First-principles data

Task: estimate the PBEsol ΔSCF on r²SCAN+rVV10 geometries result for an O atom (in C3H9OSi; bonded to Si, and to Hf of the surface) of reacted SiMe3(OH) (split into C3H9OSi (on Hf) and H (on O)) on bare monoclinic-phase HfO2 (-111) substrate (at a coverage of 0.76/nm²) (remark: its lab check passed, but had no case like this; other products may be lower).
Answer: O 1s binding energy (referenced to the vacuum level of the adsorbate-free surface, calibrated to one measured line) 535.34 eV and O 1s BE shift from the substrate signal -0.32 eV

Task: estimate the PBEsol ΔSCF on r²SCAN+rVV10 geometries result for an O atom (bonded to C and Al, and to Si of the surface) of intact adsorbed AlMe2(OiPr) on bare alpha-quartz SiO2 (0001) with a siloxane (Si–O–Si) bridged termination (at a coverage of 0.70/nm²) (remark: its lab check passed, but had no case like this).
Answer: O 1s binding energy (referenced to the vacuum level of the adsorbate-free surface, calibrated to one measured line) 538.03 eV and O 1s BE shift from the substrate signal -0.26 eV